We ran PBE on orthorhombic Sr2HfO4 in Pbam, no. 55 and found that its a is 6.081 Å, its unit cell dimension b is 10.35 Å, its cell parameter along the c axis is 3.371 Å, its crystallographic density D_x is 6.542 g/cm³, its ⟨d_NN⟩ is 2.220 Å and its average distance between Hf and its 6 nearest neighbours is 2.139 Å.